Computed values

crystal & symmetry & system & method & remark & result \\
\hline
a single Al adatom at a B step (with a triangular microfacet), with Zn in every second site of its edge, of Al(111) & - & - & transition-state theory on PBEsol with r2SCAN+rVV10's prefactor & the same calculation in r2SCAN+rVV10 missed its lab check on barriers; the adatom is metastable, as it's lower once it enters or rearranges the surface; the added element's arrangement is assumed & per-path rate constant for adatom hopping on the terrace at 25 °C 4.9e+10 s⁻¹; per-path rate constant for adatom hopping on the terrace at 100 °C 1.1e+11 s⁻¹ \\
amorphous In-Ga oxide (In:Ga = 1:5) & - & O atom (bonded to 1 In and 2 Ga at 1.86 to 2.22 Å), defect-free, quenched sample 6 & HSE06 on r2SCAN geometries & such values missed their lab check; a learned potential made the glass & C_Q (e²qQ/h) of ¹⁷O 5.01 MHz \\
HF-treated Si(111) (starting termination of one H per top Si, uptake of 3.5 HF per nm²) & - & recoil ejection of H from the surface, hydrogen at the very top of the slab, attached through 1 H–Si bond, recoiling perpendicularly outward, 0 K, 1.15 nm² cell & r2SCAN molecular dynamics & this method missed its lab check on differences between elements' cohesive energies & energy threshold for recoil-induced ejection (E_thr) 4.39 eV; threshold recoil energy as a multiple of the removal energy without relaxation 1.14 \\
aminated monoclinic HfO2(001) (bridging NH2: 3.8 nm⁻², bridging OH: 3.8 nm⁻²) & - & surface Hf atom (bonded to 6 O and N, and to F of the adsorbate; 1.4 Å below the adsorbate-free surface's top heavy atom) beside reacted XeF2 (split into Xe (with no bond to the surface) and 2 × F (on Hf)), coverage = 0.95/nm2 & r2SCAN ΔSCF on r2SCAN+rVV10 geometries & its lab check passed, but had no case like this; the surface is metastable, as it has a lower form; other products may be lower; less sure for a transition metal in a compound & Hf 4f7/2 BE shift from the substrate signal 0.22 eV; initial-state contribution to the substrate-referenced hafnium 4f7/2 binding-energy shift 0.07 eV; final-state contribution to the Hf 4f7/2 core-level shift relative to the substrate peak 0.15 eV \\
α-cristobalite SiO2(101) slab bearing 4.9 single silanols (≡Si-OH) per square nanometer of surface & - & band of the Si-O stretch of OH bonded to Si (mixed with the bend of OH bonded to Si; motion of the slab's own bonds; 5 modes per cell) at the reacting site before the step O-H* + SiH3(NiPr2) → O-SiH3* + HNiPr2, cell area 1.6 nm² & rev-vdW-DF2 & such values missed their lab check in r2SCAN+rVV10 & mean harmonic wavenumber weighted by IR intensity 894 cm^-1 \\
amorphous In-Ga-Zn oxide (In:Ga:Zn = 2:3:1) & - & O atom (bonded to 1 In and 2 Ga; 3.63 Å from the defect) at interstitial H (charge +1; as a hydroxyl; nearest metals Ga at 2.4 Å, Ga at 2.5 Å, Ga at 3.2 Å, Ga at 3.2 Å and In at 3.5 Å) & LAK on r2SCAN geometries & such values missed their lab check; a learned potential made the glass; includes a lasting rearrangement of the glass & C_Q (e²qQ/h) of ¹⁷O 5.00 MHz \\
amorphous In-Ga-Zn oxide (In:Ga:Zn = 2:1:1) & - & O atom (bonded to 2 In and 2 Zn; 2.74 Å from the defect) at an O vacancy with one H 2.9 Å away (charge -1; as H on metal; the missing O was bonded to 2 In, 1 Ga and 1 Zn; the metals nearest to the vacant site are Ga at 1.6 Å, In at 1.9 Å, Zn at 2.3 Å, In at 2.3 Å and Zn at 3.0 Å) & LAK on r2SCAN geometries & such values missed their lab check; a learned potential made the glass; it may ionize in a larger cell; metals trap two of the electrons, and in HSE06 such forms are almost never as stable as charge +1 & C_Q (e²qQ/h) of ¹⁷O -1.46 MHz \\
cyclo-[CCHCHCHCH] on Al-terminated Ni2Al3(10-11) & - & - & optB88-vdW//rev-vdW-DF2 & the same calculation in rev-vdW-DF2 missed its lab check & ΔE_form (ref. CH4(g) and H2(g)) 4.68 eV \\
amorphous Ga-Zn oxide (Ga:Zn = 1:5) & - & Zn atom (bonded to 4 O; 3.93 Å from the defect) (the higher in coupling of 2 such) at an O vacancy holding one H (charge +1; as H on metal; the missing O was bonded to 1 Ga and 3 Zn; nearest metals Zn at 1.7 Å, Zn at 2.1 Å, Zn at 2.2 Å, Ga at 3.0 Å and Zn at 3.4 Å) & LAK on r2SCAN geometries & such values missed their lab check; a learned potential made the glass & ⁶⁷Zn C_Q 18.9 MHz \\
one adsorbed W atom on an Hf(0001) substrate & - & - & transition-state theory on PBEsol & the same calculation in r2SCAN+rVV10 missed its lab check on barriers; the search for paths was incomplete; a lower route may have been missed; functionals disagree on its spin & per-path rate constant for hopping in the lowest-barrier direction at 25 °C 3.2e+07 s⁻¹; per-path rate constant for hopping in the lowest-barrier direction at 100 °C 2.9e+08 s⁻¹; per-path rate constant for hopping in the lowest-barrier direction at 250 °C 3.5e+09 s⁻¹; per-path rate constant for hopping in the lowest-barrier direction at 400 °C 1.4e+10 s⁻¹ \\
AlN & - & carbon–germanium defect pair (C_N–Ge_Al), charge -2, atom: C with 3 Al at 1.92 to 1.93 Å and 1 Ge at 1.96 Å, part of the defect & r2SCAN ΔSCF & such values missed their lab check & C 1s core-level binding energy shift relative to substitutional C on the N site in charge state -1 0.31 eV; C 1s BE shift due to initial-state effects, relative to the C-on-N defect at q = -1 0.54 eV; final-state contribution to the C 1s core-level shift relative to C on the N site in charge state -1 -0.23 eV \\
zincblende BN & - & carbon–carbon defect pair (C_B–C_B), charge -1, spin 1/2, about C1 symmetry, nucleus: B with 4 N at 1.55 to 1.61 Å, 2.65 Å from the atom with the most spin & DD-PBE0 on HSE06 geometries & this charge is never the stable one; the sign means little, as η is near 1 & ¹¹B quadrupolar coupling constant C_Q 0.48 MHz \\
Ru(0001)-(1×1)-H with H in all fcc hollows & - & surface Ru atom (bonded to 3 H and 9 Ru, and to P of the adsorbate; 0.4 Å above the adsorbate-free surface's top heavy atom) beside intact adsorbed PCl3, coverage = 0.99/nm2 & r2SCAN+rVV10 & - & minimum Ru–H bond length 1.81 angstrom; distance from Ru to its farthest bonded H neighbor 1.82 angstrom; minimum Ru–Ru bond length 2.76 angstrom; maximum bond distance r_max(Ru–Ru) 2.99 angstrom; d(Ru–P_ads) 2.22 angstrom \\
amorphous InZnO_x (In/Zn = 1/3) & - & Zn atom (bonded to 4 O; 3.69 Å from the defect) at an O vacancy (charge 0; the missing O was bonded to 2 In and 1 Zn; nearest metals Zn at 1.2 Å, In at 1.9 Å, In at 2.1 Å, Zn at 3.2 Å and Zn at 3.4 Å) & LAK on r2SCAN geometries & such values missed their lab check; a learned potential made the glass; the sign means little, as η is near 1 & ⁶⁷Zn C_Q -23.8 MHz \\
elementary step TiI2* + H* → TiI* + HI* on Si/Ti-terminated Ti5Si3(0001) & - & - & r2SCAN+rVV10//rev-vdW-DF2 & this method puts whole depositions too far uphill; run without spin, with rev-vdW-DF2's change with spin added; the program warned about an electronic state & ΔE_rxn (species adsorbed separately) 3.12 eV \\
MFM capacitor at V = 0 (film: Pca21 Hf0.5Zr0.5O2 (111), both electrodes: Ru (0001)) & - & 6 cation planes thick, ordered alloy, hcp Ru strained to fit the film, abrupt single-domain model, polarization counted from cubic fluorite, with W in place of the metal of the electrode's first plane at its top interface & TASK on r2SCAN+rVV10 geometries & not checked against measurements & average electron barrier of the two contacts, poled up minus poled down -0.33 eV \\
NbC & Fm-3m & palladium interstitial & optB86b-vdW on r2SCAN geometries & not checked against measurements; it pushes an atom of C off its site & Pd defect formation energy (reference: elemental bulk Pd) 6.93 eV \\
pristine Ta(110) surface & - & reaction Ni(CO)4 → Ni(CO)3* + CO* (dissociative adsorption), 1.23 nm² surface cell & r2SCAN+rVV10 & - & TS bond length of the Ni–C bond that is cleaved 2.66 angstrom; lower bound on the magnitude of the imaginary frequency at the transition state 56 cm^-1 \\
Ge & - & indium–antimony defect pair (In_Ge–Sb_Ge), at the measured lattice, charge 0, atom: Sb with 3 Ge at 2.60 Å and 1 In at 2.74 Å, part of the defect & r2SCAN ΔSCF & such values missed their lab check, which had only other elements; one k-point can split like atoms by about 0.3 eV; less sure, as charge may have moved towards the hole & Sb 3d core-level binding energy shift relative to substitutional Sb on the Ge site in charge state +1 -0.55 eV; final-state contribution to the Sb 3d core-level shift relative to Sb on the Ge site in charge state +1 0.02 eV \\
pristine TiN (100) facet & - & Sn atom (bonded to 4 N) of intact adsorbed Sn(NMe2)4, coverage = 0.86/nm2 & PBEsol ΔSCF on r2SCAN+rVV10 geometries & not checked against measurements; at best metastable, as a reacted form is lower & core-level Sn 3d5/2 binding-energy shift (relative to Sn bonded to 4 N in gaseous Sn(NMe2)4, after adding the adsorbate-free surface's work function) -1.75 eV \\
HfSiO4 & I4_1/amd & phosphorus–titanium defect pair (P_Si–Ti_Hf), charge 0, spin 1/2, about C2v symmetry, nucleus: O with 1 Si at 1.62 Å, 1 Hf at 2.10 Å and 1 Ti at 2.14 Å, 2.14 Å from the atom with the most spin, mean of 2 alike & r2SCAN on HSE06 geometries & the sign means little, as η is near 1 & ¹⁷O NQCC -2.60 MHz \\
amorphous GaZnO_x (Ga/Zn = 2/1) & - & H that isn't a hydroxyl's at an O vacancy holding one H (charge 0; with one electron trapped on metals) & LAK on r2SCAN geometries & not checked against measurements; a learned potential made the glass; such forms are almost never the stable ones; some sites may ionize in a larger cell; some sites aren't minima in HSE06 & Fermi contact term for ¹H, mean over the 14 sites bonded to 1 Ga and 1 Zn 52 MHz \\
europium-doped HfO2, antipolar orthorhombic phase (Pbca), 6.25% of cation sites doped, 1.56% of oxygen sites vacant as compensation & - & zero pressure, one Hf30Eu2O63 SQS & r2SCAN+rVV10 & - & Eu effective coordination number 6.9; mean bond distance of Eu to its bonded neighbours 2.325 angstrom; Hf effective coordination number 6.7; mean bond distance of Hf to its bonded neighbours 2.128 angstrom; O effective coordination number 3.4; mean bond distance of O to its bonded neighbours 2.133 angstrom \\
reaction Hf(NH3)Cp2* → HfCp2* + NH3* on Hf/N-terminated HfN(100) & - & - & optB88-vdW//rev-vdW-DF2 & the same calculation in rev-vdW-DF2 missed its lab check; the saddle has no imaginary mode on a rigid slab & activation energy from the adsorbed reactant 0.24 eV \\